Computed values

ωB97M-V/SMD//B3LYP-D4 run on aqueous reaction H2O + Ga(OH)2(OGa(OH)2(H2O))(H2O) → Ga(OH)3(H2O) + Ga(OH)3(H2O), un-ionized molecules at 1 M in pure water, without explicit solvation (remark: checked against only a few measurements) finished: reaction Gibbs energy ΔrG at 25 °C = 36.5 kJ/mol, electronic reaction energy = 60.7 kJ/mol
LAK on r2SCAN geometries run on amorphous In-Ga-Zn-O (In:Ga:Zn = 4:1:1), In atom (bonded to 5 O at 2.04 to 2.16 Å), no defects, quench #1 (remark: such values missed their lab check, which had only other elements; a learned potential made the glass) finished: quadrupole coupling constant C_Q of ¹¹⁵In = 154 MHz
optB88-vdW//rev-vdW-DF2 run on NH2 adsorbate layer on the Si termination of ZrSi2(021) (axis convention c < a < b), slab area 0.92 × 10⁻¹⁴ cm² per cell (remark: not checked against measurements; the surface itself rearranges) finished: integral formation energy per adsorbate at 8.7 nm⁻², NH3(g)/H2(g) references = -0.78 eV, integral formation energy per adsorbate at 10.9 nm⁻², NH3(g)/H2(g) references = -0.63 eV, integral formation energy per adsorbate at 13.1 nm⁻², NH3(g)/H2(g) references = -0.55 eV, integral formation energy per adsorbate at 14.2 nm⁻², NH3(g)/H2(g) references = -0.51 eV
RPBE//rev-vdW-DF2 run on the reaction Ta(N(CH3)2)2(NH)* → Ta(N(CH3)2)(NH)* + N(CH3)2* on N-terminated ε-TaN(10-11) (remark: this method puts whole depositions too far uphill) finished: reaction energy at infinite separation of the adsorbed species = 0.43 eV
r2SCAN meta-GGA run on monoclinic ZrO2 in P21/c, vacancy of O next to a vacancy of O, in its lowest form at each charge (remark: not checked against measurements) finished: relaxation volume in charge state 0 = -1.7 Å³, slope of the defect formation energy versus biaxial strain in the (001) plane (tensile positive) for charge state 0 = -37 meV/%, strain coefficient of the formation energy for uniaxial stress along [100], tension positive, charge state q = 0 = -1 meV/%
HISS run on V_O near the a-HfO2/a-InGaZnO4 interface, 0.7 Å into the amorphous HfO2 from interface 2, total charge 0, reaction: the O vacancy + H2 → 2 H on its cations (remark: one path at one site in one model; not checked against measurements) finished: reverse activation energy = 1.62 eV
RPBE//rev-vdW-DF2 run on HCOOH* → HCOO* + H* on Ni(111) finished: forward activation barrier from the adsorbed reactant = 0.45 eV, TS energy vs. gas-phase reactant = 0.40 eV
TASK run on H atom in an interstitial position near the boundary between nitrided SiO2 and 4H-SiC polar faces, 1.5 Å into the amorphous SiO2 from interface 1, the Si face, (0001), of 4H-SiC against nitrided SiO2, bonded to 1 C at charge +2, bonded to 1 C at charge -1 (remark: one site in one model; one charge is only metastable; includes a wider rearrangement of the stack; not converged with the cell's size; the same calculation in HSE06 missed its lab check) finished: +2/+1 trap level above the valence band edge of 4H-SiC = -0.47 eV
LAK on r2SCAN geometries run on SiGe (space group F-43m) doped with 3.7×10²⁰ cm⁻³ Sb occupying 1.56% of the Si sublattice, ordered alloy, neutral dopants in a periodic supercell, undoped r2SCAN lattice parameters, without SOC (remark: not checked against measurements) finished: Fermi level position with respect to the conduction band edge (EF − Ec) = 0.142 eV
DFT (PBEsol) run on polar orthorhombic (Pca21) Hf0.5Zr0.5O2 with Ga on 12.5% of the cation sites and Nb on 12.5% of the cation sites, stress-free, one quasi-random Hf12Zr12Ga4Nb4O64 cell finished: mean strain-clamped static permittivity, electronic plus ionic = 28.2, εa at fixed strain (static, long axis) = 21.8, static dielectric constant along b at fixed strain = 31.4, εc at fixed strain (static, polar axis) = 31.3
HSE06-D3(BJ)//r2SCAN+rVV10 run on Si-CH3-terminated amorphous SiO2 (4.1 groups per nm²), aniline adsorbed, 1.45 nm² of surface per supercell (remark: not checked against measurements; one patch of a glass that a learned potential made; the slab may have a lower form) finished: non-dissociative adsorption energy (negative if bound) = -0.93 eV
r2SCAN+rVV10 run on a-Si3N4 surface at coverages of 4.3 nm⁻² for NH2 and 4.3 nm⁻² for NH, etch step (*N)2SiF2 + HF(g) + H2O(g) → (*N)SiF3 + *NH + H2O(g) (HF breaking the Si-N back bond, with H2O as the proton's relay; once the site has reacted with 1 HF), central Si with r(Si–F) = 1.59, 1.61 Å and r(Si–N) = 1.73, 1.75 Å before reaction, scissile bond 1.73 Å, A_cell = 1.16 nm² (remark: one patch of a glass that a learned potential made; one site of one small amorphous model; the surface is metastable, as it has a lower form) finished: E_HOMO − E_vac of the slab before reaction = -4.89 eV, lowest unoccupied orbital energy of the initial slab on the absolute vacuum scale = -0.87 eV, transition-state shift in the cell's outward dipole moment, referenced to the surface before the step = -0.53 e Å, Hirshfeld charge of the reacting Si in the TS = 0.57 e